DFT results

Crystal  Symmetry  Case  Theory  Remark  Surface energy [J/m2]
Y2Cu2Ga  Immm  (100) surface, 8.2 Å film  HSE  doubtful: it includes the strain energy of another functional's geometry  1.29
Y-Sc-Ag compound Y₂ScAg  P4/mmm  (110)-oriented surface, 4.9 Å film  r2SCAN+rVV10  -  1.05